DFT results

Calculations on a Si atom (bonded to 4 Br, and to Ir of the surface) of intact adsorbed SiBr4 on Ir(111) (clean surface) (θ = 0.98 nm⁻²) with PBEsol ΔSCF on r2SCAN+rVV10 geometries (remark: its lab check passed, but had no case like this; at best metastable, as a reacted form is lower) yield a Si 2p3/2 core-level binding energy relative to EF (calibrated against one experimental peak) of 101.12 eV.